Crystal, Symmetry, System, Functional, ΔHf [eV per atom]
cubic PdGeSe, "P213, cubic", -, DFT-r2SCAN, -0.41
hexagonal ZrTaN2, "P63/mmc, hexagonal", NSP calculation, DFT-r2SCAN, -1.51
ZrZnGe, Pnma, -, DFT-r2SCAN, -0.58
ThAgSbO, P4/nmm, -, DFT-r2SCAN, -1.90
monoclinic CuRhP2O7, "P21, monoclinic", -, r²SCAN+rVV10, -1.74
InOCl, R3m, -, r²SCAN+rVV10, -1.57
monoclinic Cs20IrAs3S16F8, "Cm, monoclinic", -, DFT-r2SCAN, -1.58
triclinic Lu4AuTa11O36, "P-1, triclinic", -, DFT-r2SCAN, -3.04
trigonal Na2Ra2BaHgAs2S2, "P-3m1, trigonal", -, DFT-r2SCAN, -1.34
SrZr4Tc3Bi, P4/nmm, -, DFT-r2SCAN, -0.54
monoclinic CoNi3Pt2, "C2/m, monoclinic", -, DFT-r2SCAN, -0.08
triclinic In(HF)(HF2)F2, "P-1, triclinic", -, optB86b-vdW, -2.06
tetragonal Fe4Pt3Au, "P4/mmm, tetragonal", -, DFT-r2SCAN, -0.23
monoclinic PdSn5Ge12O36, "C2, monoclinic", -, r²SCANh, -1.67
monoclinic HgF2·H2O, "P21, monoclinic", -, r²SCAN+rVV10, -1.36
monoclinic V2Ni2Pt, "C2/m, monoclinic", -, DFT-r2SCAN, -0.30